Simulation summary

Compound & Symmetry & System & Theory & Remark & Result \\
\hline
bixbyite In$_2$O$_3$ & No. 206 & interstitial iron (Fe$_{\mathrm{i}}$), defect density 1e20 cm-3, +3 charge state, 5 unpaired spins, electron-phonon scattering not included & PBEsol (partly with r²SCAN force constants) + T-matrix and Boltzmann transport & the same calculation in r2SCAN missed its lab check on dopants that give free carriers; the defect's scattering is probably a little low; leaves out scattering by the defect's spin or reorientation; rough, as an atom is too loosely held to be harmonic & mean phonon-defect scattering rate (0.5 THz) 3.7 ns⁻¹; mean phonon-defect scattering rate (1 THz) 600 ns⁻¹; mean phonon-defect scattering rate (1.5 THz) 70 ns⁻¹; mean phonon-defect scattering rate (2 THz) 99 ns⁻¹; mean phonon-defect scattering rate (3 THz) 150 ns⁻¹; mean phonon-defect scattering rate (4 THz) 140 ns⁻¹ \\
4H-SiC & - & iron atom occupying a carbon lattice site (Fe$_{\mathrm{C}}$), 4H, C k site, neutral charge state, off-site Fe (interstitial–vacancy-like), defect concentration 1×10²⁰ cm⁻³ & PBEsol (partly with r²SCAN force constants) + T-matrix and Boltzmann transport & the same calculation in r2SCAN missed its lab check; from a small supercell, whose images affect the defect strongly & mean phonon-defect scattering rate (2 THz) 0.98 ns⁻¹; mean phonon-defect scattering rate (3 THz) 15 ns⁻¹; mean phonon-defect scattering rate (4 THz) 200 ns⁻¹; mean phonon-defect scattering rate (6 THz) 200 ns⁻¹; mean phonon-defect scattering rate (8 THz) 150 ns⁻¹; mean phonon-defect scattering rate (12 THz) 150 ns⁻¹ \\
monoclinic ZrO$_2$ & No. 14 & aluminum atom occupying a zirconium lattice site (Al$_{\mathrm{Zr}}$), charge -1, defect conc. 1E20 cm-3, w/o free-carrier scattering & r²SCAN + T-matrix and Boltzmann transport & this method missed its lab check on dopants that give free carriers; the defect's scattering is probably a little low; the host's anharmonic force constants fit less well than usual & mean phonon-defect scattering rate (1.5 THz) 2.0 ns⁻¹; mean phonon-defect scattering rate (2 THz) 6.2 ns⁻¹; mean phonon-defect scattering rate (3 THz) 45 ns⁻¹; mean phonon-defect scattering rate (4 THz) 96 ns⁻¹; mean phonon-defect scattering rate (6 THz) 100 ns⁻¹; mean phonon-defect scattering rate (8 THz) 140 ns⁻¹ \\
corundum (Al$_2$O$_3$) & - & palladium atom occupying an aluminum lattice site (Pd$_{\mathrm{Al}}$), charge +1, defect conc. 1E20 cm-3, w/o free-carrier scattering & PBEsol (partly with r²SCAN force constants) + T-matrix and Boltzmann transport & the same calculation in r2SCAN missed its lab check on dopants that give free carriers; the defect's scattering is probably a little low & mean phonon-defect scattering rate (2 THz) 1.0 ns⁻¹; mean phonon-defect scattering rate (3 THz) 6.5 ns⁻¹; mean phonon-defect scattering rate (4 THz) 29 ns⁻¹; mean phonon-defect scattering rate (6 THz) 160 ns⁻¹; mean phonon-defect scattering rate (8 THz) 100 ns⁻¹; mean phonon-defect scattering rate (12 THz) 99 ns⁻¹ \\
C & Fd-3m & Al on C's site, charge -1, no free-carrier scattering, 1e20 defects/cm³ & HSE06 (partly with r²SCAN force constants) + T-matrix and Boltzmann transport & the same calculation in r2SCAN missed its lab check on dopants that give free carriers & mean phonon-defect scattering rate (4 THz) 0.26 ns⁻¹; mean phonon-defect scattering rate (6 THz) 1.6 ns⁻¹; mean phonon-defect scattering rate (8 THz) 7.4 ns⁻¹; mean phonon-defect scattering rate (12 THz) 320 ns⁻¹; mean phonon-defect scattering rate (16 THz) 150 ns⁻¹; mean phonon-defect scattering rate (24 THz) 110 ns⁻¹ \\
bromellite (BeO) & - & beryllium vacancies, charge -2, defect conc. 1E20 cm-3, w/o free-carrier scattering & PBEsol (partly with r²SCAN force constants) + T-matrix and Boltzmann transport & the same calculation in r2SCAN missed its lab check on dopants that give free carriers; the defect's scattering is probably a little low; a lower structure may have been missed; this charge state may not be the stable one & mean phonon-defect scattering rate (3 THz) 1.1 ns⁻¹; mean phonon-defect scattering rate (4 THz) 3.5 ns⁻¹; mean phonon-defect scattering rate (6 THz) 22 ns⁻¹; mean phonon-defect scattering rate (8 THz) 110 ns⁻¹; mean phonon-defect scattering rate (12 THz) 110 ns⁻¹; mean phonon-defect scattering rate (16 THz) 120 ns⁻¹ \\
beta-Ga2O3 & C2/m & Er on Ga's site, octahedral Ga site, neutral, 1e20 defects/cm³ & r²SCAN + T-matrix and Boltzmann transport & this method missed its lab check; the longest shear waves are probably too slow & mean phonon-defect scattering rate (1 THz) 0.62 ns⁻¹ \\
wurtzite GaN & P63mc & interstitial O, neutral, 1e20 defects/cm³ & r²SCAN + T-matrix and Boltzmann transport & this method missed its lab check; rough, as an atom is too loosely held to be harmonic & mean phonon-defect scattering rate (1 THz) 0.54 ns⁻¹; mean phonon-defect scattering rate (1.5 THz) 3.8 ns⁻¹; mean phonon-defect scattering rate (2 THz) 21 ns⁻¹; mean phonon-defect scattering rate (3 THz) 130 ns⁻¹; mean phonon-defect scattering rate (4 THz) 53 ns⁻¹; mean phonon-defect scattering rate (6 THz) 44 ns⁻¹ \\
monoclinic HfO2 & P21/c & Ca on Hf's site, charge -2, no free-carrier scattering, 1e20 defects/cm³ & r²SCAN + T-matrix and Boltzmann transport & this method missed its lab check on dopants that give free carriers; the defect's scattering is probably a little low; the host's anharmonic force constants fit less well than usual & mean phonon-defect scattering rate (1.5 THz) 2.0 ns⁻¹; mean phonon-defect scattering rate (2 THz) 5.7 ns⁻¹; mean phonon-defect scattering rate (3 THz) 28 ns⁻¹; mean phonon-defect scattering rate (4 THz) 65 ns⁻¹; mean phonon-defect scattering rate (6 THz) 88 ns⁻¹; mean phonon-defect scattering rate (8 THz) 91 ns⁻¹ \\
Ge & - & zirconium on a lattice site (Zr$_{\mathrm{Ge}}$), 1×10²⁰ cm⁻³ neutral defects, Zr displaced from the lattice site after relaxation & r²SCAN + T-matrix and Boltzmann transport & this method missed its lab check & mean phonon-defect scattering rate (0.5 THz) 0.14 ns⁻¹; mean phonon-defect scattering rate (1 THz) 3.0 ns⁻¹; mean phonon-defect scattering rate (1.5 THz) 41 ns⁻¹; mean phonon-defect scattering rate (2 THz) 130 ns⁻¹; mean phonon-defect scattering rate (3 THz) 71 ns⁻¹; mean phonon-defect scattering rate (4 THz) 59 ns⁻¹ \\
zinc indium gallium oxide (ZnInGaO$_4$) & No. 160 & beryllium atom occupying a gallium lattice site (Be$_{\mathrm{Ga}}$), modeled as ordered, q = -1 defects at 1E20/cm³, no phonon scattering by electrons or holes & HSE06 (partly with r²SCAN force constants) + T-matrix and Boltzmann transport & the same calculation in r2SCAN missed its lab check on dopants that give free carriers; the defect's scattering is probably a little low; the real, disordered material conducts heat much less well & mean phonon-defect scattering rate (0.5 THz) 0.023 ns⁻¹; mean phonon-defect scattering rate (1 THz) 0.31 ns⁻¹; mean phonon-defect scattering rate (1.5 THz) 1.5 ns⁻¹; mean phonon-defect scattering rate (2 THz) 5.5 ns⁻¹; mean phonon-defect scattering rate (3 THz) 50 ns⁻¹; mean phonon-defect scattering rate (4 THz) 70 ns⁻¹ \\
zinc oxide (ZnO) & - & selenium atom occupying an oxygen lattice site (Se$_{\mathrm{O}}$), neutral, defect concentration 1 × 10²⁰ cm⁻³ & PBEsol (partly with r²SCAN force constants) + T-matrix and Boltzmann transport & the same calculation in r2SCAN missed its lab check; the longest shear waves are probably too slow & mean phonon-defect scattering rate (0.5 THz) 0.033 ns⁻¹; mean phonon-defect scattering rate (1 THz) 0.90 ns⁻¹ \\
β-Si$_3$N$_4$ & No. 176 & arsenic atom occupying a silicon lattice site (As$_{\mathrm{Si}}$), charge +1, defect conc. 1E20 cm-3, w/o free-carrier scattering & r²SCAN + T-matrix and Boltzmann transport & this method missed its lab check on dopants that give free carriers; the defect's scattering is probably a little low; this method makes the pure crystal's conductivity far too high & mean phonon-defect scattering rate (2 THz) 0.46 ns⁻¹; mean phonon-defect scattering rate (3 THz) 4.1 ns⁻¹; mean phonon-defect scattering rate (4 THz) 13 ns⁻¹; mean phonon-defect scattering rate (6 THz) 110 ns⁻¹; mean phonon-defect scattering rate (8 THz) 88 ns⁻¹; mean phonon-defect scattering rate (12 THz) 85 ns⁻¹ \\
aluminum nitride (AlN) & - & hydrogen atom occupying a nitrogen lattice site (H$_{\mathrm{N}}$), charge +2, defect conc. 1E20 cm-3, w/o free-carrier scattering & r²SCAN + T-matrix and Boltzmann transport & this method missed its lab check on dopants that give free carriers; the defect's scattering is probably a little low & mean phonon-defect scattering rate (2 THz) 0.48 ns⁻¹; mean phonon-defect scattering rate (3 THz) 3.3 ns⁻¹; mean phonon-defect scattering rate (4 THz) 65 ns⁻¹; mean phonon-defect scattering rate (6 THz) 160 ns⁻¹; mean phonon-defect scattering rate (8 THz) 130 ns⁻¹; mean phonon-defect scattering rate (12 THz) 120 ns⁻¹ \\
cubic AlP & - & hydrogen atom occupying a phosphorus lattice site (H$_{\mathrm{P}}$), 1×10²⁰ cm⁻³ defects in the +2 charge state, H displaced from the lattice site on relaxation, without phonon–carrier scattering & PBEsol (partly with r²SCAN force constants) + T-matrix and Boltzmann transport & the same calculation in r2SCAN missed its lab check on dopants that give free carriers; the defect's scattering is probably a little low & mean phonon-defect scattering rate (1 THz) 0.76 ns⁻¹; mean phonon-defect scattering rate (1.5 THz) 4.6 ns⁻¹; mean phonon-defect scattering rate (2 THz) 20 ns⁻¹; mean phonon-defect scattering rate (3 THz) 160 ns⁻¹; mean phonon-defect scattering rate (4 THz) 120 ns⁻¹; mean phonon-defect scattering rate (6 THz) 130 ns⁻¹ \\
magnesium oxide (MgO) & - & magnesium vacancies, charge -2, defect conc. 1E20 cm-3, w/o free-carrier scattering & r²SCAN + T-matrix and Boltzmann transport & this method missed its lab check on dopants that give free carriers; the defect's scattering is probably a little low; the change in the bonds probably reaches beyond the atoms calculated; a lower structure may have been missed; this charge state may not be the stable one & mean phonon-defect scattering rate (2 THz) 0.38 ns⁻¹; mean phonon-defect scattering rate (3 THz) 1.9 ns⁻¹; mean phonon-defect scattering rate (4 THz) 6.6 ns⁻¹; mean phonon-defect scattering rate (6 THz) 53 ns⁻¹; mean phonon-defect scattering rate (8 THz) 140 ns⁻¹; mean phonon-defect scattering rate (12 THz) 190 ns⁻¹ \\
gallium arsenide (GaAs) & - & arsenic vacancies, charge +1, defect conc. 1E20 cm-3, w/o free-carrier scattering & r²SCAN + T-matrix and Boltzmann transport & this method missed its lab check on dopants that give free carriers; the defect's scattering is probably a little low; a lower structure may have been missed; this charge state may not be the stable one & mean phonon-defect scattering rate (0.5 THz) 0.18 ns⁻¹; mean phonon-defect scattering rate (1 THz) 4.4 ns⁻¹; mean phonon-defect scattering rate (1.5 THz) 99 ns⁻¹; mean phonon-defect scattering rate (2 THz) 83 ns⁻¹; mean phonon-defect scattering rate (3 THz) 88 ns⁻¹; mean phonon-defect scattering rate (4 THz) 89 ns⁻¹ \\
gallium phosphide (GaP) & - & oxygen atom occupying a phosphorus lattice site (O$_{\mathrm{P}}$), charge -1, defect conc. 1E20 cm-3, w/o free-carrier scattering & PBEsol (partly with r²SCAN force constants) + T-matrix and Boltzmann transport & the same calculation in r2SCAN missed its lab check on dopants that give free carriers; the defect's scattering is probably a little low; from a small supercell, whose images affect the defect strongly & mean phonon-defect scattering rate (0.5 THz) 0.043 ns⁻¹; mean phonon-defect scattering rate (1 THz) 0.81 ns⁻¹; mean phonon-defect scattering rate (1.5 THz) 6.6 ns⁻¹; mean phonon-defect scattering rate (2 THz) 50 ns⁻¹; mean phonon-defect scattering rate (3 THz) 71 ns⁻¹ \\
Si & - & vanadium on a lattice site, defect density 1e20 cm-3, -1 charge state, 2 unpaired spins, electron-phonon scattering not included & PBEsol (partly with r²SCAN force constants) + T-matrix and Boltzmann transport & the same calculation in r2SCAN missed its lab check on dopants that give free carriers; leaves out scattering by the defect's spin or reorientation; from a small supercell, whose images affect the defect strongly & mean phonon-defect scattering rate (1 THz) 0.34 ns⁻¹; mean phonon-defect scattering rate (1.5 THz) 2.1 ns⁻¹; mean phonon-defect scattering rate (2 THz) 11 ns⁻¹; mean phonon-defect scattering rate (3 THz) 210 ns⁻¹; mean phonon-defect scattering rate (4 THz) 150 ns⁻¹; mean phonon-defect scattering rate (6 THz) 100 ns⁻¹ \\
zinc-blende BP & F-43m & Cl on P's site, charge +2, no free-carrier scattering, 1e20 defects/cm³ & HSE06 (partly with r²SCAN force constants) + T-matrix and Boltzmann transport & the same calculation in r2SCAN missed its lab check on dopants that give free carriers; from a small supercell, whose images affect the defect strongly & mean phonon-defect scattering rate (1.5 THz) 0.33 ns⁻¹; mean phonon-defect scattering rate (2 THz) 1.2 ns⁻¹; mean phonon-defect scattering rate (3 THz) 11 ns⁻¹; mean phonon-defect scattering rate (4 THz) 320 ns⁻¹; mean phonon-defect scattering rate (6 THz) 52 ns⁻¹; mean phonon-defect scattering rate (8 THz) 89 ns⁻¹ \\
indium phosphide (InP) & - & tin atom occupying an indium lattice site (Sn$_{\mathrm{In}}$), charge +1, defect conc. 1E20 cm-3, w/o free-carrier scattering & r²SCAN + T-matrix and Boltzmann transport & this method missed its lab check on dopants that give free carriers; the defect's scattering is probably a little low & mean phonon-defect scattering rate (0.5 THz) 0.0037 ns⁻¹; mean phonon-defect scattering rate (1 THz) 0.074 ns⁻¹; mean phonon-defect scattering rate (1.5 THz) 1.2 ns⁻¹; mean phonon-defect scattering rate (2 THz) 13 ns⁻¹; mean phonon-defect scattering rate (3 THz) 26 ns⁻¹ \\
zinc-blende AlAs & F-43m & La on Al's site, neutral, 1e20 defects/cm³ & HSE06 (partly with r²SCAN force constants) + T-matrix and Boltzmann transport & the same calculation in r2SCAN missed its lab check; from a small supercell, whose images affect the defect strongly & mean phonon-defect scattering rate (0.5 THz) 0.37 ns⁻¹; mean phonon-defect scattering rate (1 THz) 250 ns⁻¹; mean phonon-defect scattering rate (1.5 THz) 41 ns⁻¹; mean phonon-defect scattering rate (2 THz) 54 ns⁻¹; mean phonon-defect scattering rate (3 THz) 75 ns⁻¹; mean phonon-defect scattering rate (4 THz) 69 ns⁻¹ \\
cassiterite (SnO$_2$) & - & oxygen vacancies, neutral, defect concentration 1 × 10²⁰ cm⁻³ & r²SCAN + T-matrix and Boltzmann transport & this method missed its lab check; a lower structure may have been missed; this charge state may not be the stable one & mean phonon-defect scattering rate (1.5 THz) 13 ns⁻¹; mean phonon-defect scattering rate (2 THz) 180 ns⁻¹; mean phonon-defect scattering rate (3 THz) 67 ns⁻¹; mean phonon-defect scattering rate (4 THz) 66 ns⁻¹; mean phonon-defect scattering rate (6 THz) 47 ns⁻¹; mean phonon-defect scattering rate (8 THz) 66 ns⁻¹ \\
zinc-blende BN & - & tin atom occupying a boron lattice site (Sn$_{\mathrm{B}}$), charge +1, defect conc. 1E20 cm-3, w/o free-carrier scattering & PBEsol (partly with r²SCAN force constants) + T-matrix and Boltzmann transport & the same calculation in r2SCAN missed its lab check on dopants that give free carriers; the defect's scattering is probably a little low; from a small supercell, whose images affect the defect strongly & mean phonon-defect scattering rate (3 THz) 4.1 ns⁻¹; mean phonon-defect scattering rate (4 THz) 34 ns⁻¹; mean phonon-defect scattering rate (6 THz) 550 ns⁻¹; mean phonon-defect scattering rate (8 THz) 88 ns⁻¹; mean phonon-defect scattering rate (12 THz) 72 ns⁻¹; mean phonon-defect scattering rate (16 THz) 100 ns⁻¹ \\